Simulation summary

When LiBC (P6₃/mmc, #194) (ion: Li, by: vacancy, directions: 1) is calculated with a search for hops corrected in HSE06 (with a learned potential, which alone relaxed some or all structures), the Li vacancy migration barrier along the lowest-energy path (HSE06) is 0.83 eV.
When LiSrP (P6₃/mmc, #194) (ion: Li, by: vacancy, directions: 1) is calculated with a search for hops corrected in HSE06 (with a learned potential, which alone relaxed some or all structures), the Li vacancy migration barrier along the lowest-energy path (HSE06) is 1.91 eV.
We ran a search for hops corrected in HSE06 (with a learned potential, which alone relaxed some or all structures) on Li₃P₁₁ (Cm, #8) (ion: Li, by: vacancy, directions: 1) and found that its Li vacancy migration barrier along the lowest-energy path (HSE06) is 0.64 eV.